{"formula": "GaInN2", "sg": "I-42d, no. 122", "case": "using the YGaN2 cell parameters", "xc": "PBEsol", "average nearest-neighbour interatomic distance [Å]": 2.059, "In-site bond length averaged over the 4 nearest neighbours [Å]": 2.251}
{"formula": "C3TaTiV", "sg": "I4mm, no. 107", "case": "using the TiTaNbC3 cell parameters", "xc": "PBEsol", "average nearest-neighbour interatomic distance [Å]": 2.133, "V-site bond length averaged over the 6 nearest neighbours [Å]": 2.189}
{"formula": "antiperovskite ClNa3O", "case": "(001) biaxial strain, ε_∥ = +1.5%, ε_⊥ = 0", "xc": "r2SCAN", "average nearest-neighbour interatomic distance [Å]": 2.432, "minimum distance from Na to its nearest neighbors [Å]": 2.229, "d_max from Na to its first coordination shell [Å]": 2.262}
{"formula": "CaPd2Si2", "sg": "I4/mmm, no. 139", "case": "using the CaNi2Si2 cell parameters", "xc": "PBEsol", "average nearest-neighbour interatomic distance [Å]": 2.428, "Pd-site bond length averaged over the 4 nearest neighbours [Å]": 2.355}
{"formula": "L12 Ga3Sc", "sg": "Pm-3m, no. 221", "case": "(111) biaxial strain, ε_∥ = -2.25%, ε_⊥ = 0", "xc": "PBEsol", "average nearest-neighbour interatomic distance [Å]": 2.800, "minimum distance from Sc to its nearest neighbors [Å]": 2.800, "d_max from Sc to its first coordination shell [Å]": 2.844}
{"formula": "Au5Sn", "sg": "R32", "case": "+2.4% uniaxial strain along [0001], other dimensions held", "xc": "PBEsol", "average nearest-neighbour interatomic distance [Å]": 2.902, "minimum distance from Sn to its nearest neighbors [Å]": 2.927, "d_max from Sn to its first coordination shell [Å]": 3.000}
{"formula": "AlBNSb", "sg": "R3m, no. 160", "case": "using the AlBNAs cell parameters", "xc": "PBEsol", "average nearest-neighbour interatomic distance [Å]": 1.776, "Sb-site bond length averaged over the 3 nearest neighbours [Å]": 2.136}
{"formula": "RuS2", "sg": "Pa-3, no. 205", "case": "using the RuSe2 cell parameters", "xc": "PBEsol", "average nearest-neighbour interatomic distance [Å]": 2.383, "S-site bond length averaged over the 4 nearest neighbours [Å]": 2.441}
{"formula": "B3 AlAs", "case": "+1% [001] uniaxial strain, lateral dimensions fixed", "xc": "PBEsol", "average nearest-neighbour interatomic distance [Å]": 2.467, "minimum distance from Al to its nearest neighbors [Å]": 2.467, "d_max from Al to its first coordination shell [Å]": 2.467}
{"formula": "K2NiF4-type Ba2O4Sn", "case": "+1.6% [001] uniaxial strain, lateral dimensions fixed", "xc": "PBEsol", "average nearest-neighbour interatomic distance [Å]": 2.243, "minimum distance from Sn to its nearest neighbors [Å]": 2.077, "d_max from Sn to its first coordination shell [Å]": 2.088}
{"formula": "Li2N2Si", "sg": "I4/mmm, no. 139", "case": "using the Li2CN2 cell parameters", "xc": "PBEsol", "average nearest-neighbour interatomic distance [Å]": 1.716, "Si-site bond length averaged over the 2 nearest neighbours [Å]": 1.577}
{"formula": "NbTaW2", "sg": "F-43m, no. 216", "case": "using the TaW2Mo cell parameters", "xc": "PBEsol", "average nearest-neighbour interatomic distance [Å]": 2.748, "Nb-site bond length averaged over the 8 nearest neighbours [Å]": 2.748}
{"formula": "rutile GeO2", "sg": "P42/mnm", "case": "+1% biaxial strain in the (001) plane, other dimensions held", "xc": "PBEsol", "average nearest-neighbour interatomic distance [Å]": 1.887, "minimum distance from O to its nearest neighbors [Å]": 1.887, "d_max from O to its first coordination shell [Å]": 1.940}
{"formula": "SrSi", "sg": "Cmcm", "case": "on the lattice of BaSi", "xc": "PBEsol", "average nearest-neighbour interatomic distance [Å]": 2.921, "Sr-site bond length averaged over the 15 nearest neighbours [Å]": 3.756}
{"formula": "AsBNb2", "sg": "P63/mmc, no. 194", "case": "using the Nb2CAs cell parameters", "xc": "PBEsol", "average nearest-neighbour interatomic distance [Å]": 2.340, "B-site bond length averaged over the 6 nearest neighbours [Å]": 2.252}
{"formula": "rock-salt TiC", "sg": "Fm-3m", "case": "+2.25% shear strain between [110] and [001]", "xc": "PBEsol", "average nearest-neighbour interatomic distance [Å]": 2.147, "minimum distance from C to its nearest neighbors [Å]": 2.147, "d_max from C to its first coordination shell [Å]": 2.147}
{"formula": "BCLi", "sg": "P63/mmc, no. 194", "case": "+1% [1-100] uniaxial strain, lateral dimensions fixed", "xc": "PBEsol", "average nearest-neighbour interatomic distance [Å]": 1.840, "minimum distance from B to its nearest neighbors [Å]": 1.586, "d_max from B to its first coordination shell [Å]": 1.596}
{"formula": "B2 CuPd", "case": "(110) biaxial strain, ε_∥ = +3%, ε_⊥ = 0", "xc": "PBEsol", "average nearest-neighbour interatomic distance [Å]": 2.591, "minimum distance from Cu to its nearest neighbors [Å]": 2.591, "d_max from Cu to its first coordination shell [Å]": 2.642}
{"formula": "BaSn5", "sg": "P6/mmm, no. 191", "case": "using the BaAu5 cell parameters", "xc": "PBEsol", "average nearest-neighbour interatomic distance [Å]": 2.887, "mean first-shell distance at the Sn site [Å]": 2.822}
{"formula": "Ti", "sg": "P6/mmm", "case": "+1% uniaxial strain along [1-100], other dimensions held", "xc": "PBEsol", "average nearest-neighbour interatomic distance [Å]": 2.674, "minimum distance from Ti to its nearest neighbors [Å]": 2.612, "d_max from Ti to its first coordination shell [Å]": 2.980}
{"formula": "Nb2CN", "sg": "P-6m2", "case": "on the lattice of Zr2CN", "xc": "PBEsol", "average nearest-neighbour interatomic distance [Å]": 2.270, "Nb-site bond length averaged over the 6 nearest neighbours [Å]": 2.309}
{"formula": "BGaP2", "sg": "R3m, no. 160", "case": "+3.6% [0001]/[1-100] shear strain", "xc": "PBEsol", "average nearest-neighbour interatomic distance [Å]": 2.064, "minimum distance from Ga to its nearest neighbors [Å]": 2.242, "d_max from Ga to its first coordination shell [Å]": 2.334}
{"formula": "Cd2Sb2Sr", "sg": "P-3m1, no. 164", "case": "using the SrZn2Sb2 cell parameters", "xc": "PBEsol", "average nearest-neighbour interatomic distance [Å]": 2.856, "Cd-site bond length averaged over the 4 nearest neighbours [Å]": 2.807}
{"formula": "2H-AlN", "case": "(0001) biaxial strain, ε_∥ = -2.25%, ε_⊥ = 0", "xc": "PBEsol", "average nearest-neighbour interatomic distance [Å]": 1.860, "minimum distance from Al to its nearest neighbors [Å]": 1.860, "d_max from Al to its first coordination shell [Å]": 1.882}
{"formula": "As2BGa", "sg": "R3m, no. 160", "case": "(0001) biaxial strain, ε_∥ = +2.4%, ε_⊥ = 0", "xc": "r2SCAN", "average nearest-neighbour interatomic distance [Å]": 2.204, "minimum distance from As to its nearest neighbors [Å]": 2.077, "d_max from As to its first coordination shell [Å]": 2.456}
{"formula": "Br2Hg", "sg": "R-3m, no. 166", "case": "using the CdBr2 cell parameters", "xc": "r²SCAN+D3(BJ)", "average nearest-neighbour interatomic distance [Å]": 2.818, "Hg-site bond length averaged over the 6 nearest neighbours [Å]": 2.818}
{"formula": "Nb2ZrC3", "sg": "P-3m1", "case": "on the lattice of Hf2ZrC3", "xc": "PBEsol", "average nearest-neighbour interatomic distance [Å]": 2.301, "Nb-site bond length averaged over the 6 nearest neighbours [Å]": 2.291}
{"formula": "CdCu", "sg": "P4/mmm, no. 123", "case": "using the PdCd cell parameters", "xc": "r2SCAN", "average nearest-neighbour interatomic distance [Å]": 2.833, "Cu-site bond length averaged over the 12 nearest neighbours [Å]": 2.902}
{"formula": "AgZr", "sg": "P4/nmm, no. 129", "case": "using the TiAg cell parameters", "xc": "PBEsol", "average nearest-neighbour interatomic distance [Å]": 2.792, "Zr-site bond length averaged over the 12 nearest neighbours [Å]": 2.910}
{"formula": "Mg2Sb2Sr", "sg": "P-3m1, no. 164", "case": "(0001) biaxial strain, ε_∥ = +2%, ε_⊥ = 0", "xc": "PBEsol", "average nearest-neighbour interatomic distance [Å]": 3.008, "minimum distance from Sr to its nearest neighbors [Å]": 3.401, "d_max from Sr to its first coordination shell [Å]": 3.401}
{"formula": "NbO4Y", "sg": "C2/c, no. 15", "case": "using the LaNbO4 cell parameters", "xc": "PBEsol", "average nearest-neighbour interatomic distance [Å]": 1.976, "Y-site bond length averaged over the 8 nearest neighbours [Å]": 2.452}
{"formula": "GeHf2", "sg": "I4/mcm, no. 140", "case": "(001) biaxial strain, ε_∥ = +2.4%, ε_⊥ = 0", "xc": "PBEsol", "average nearest-neighbour interatomic distance [Å]": 2.779, "minimum distance from Ge to its nearest neighbors [Å]": 2.622, "d_max from Ge to its first coordination shell [Å]": 2.858}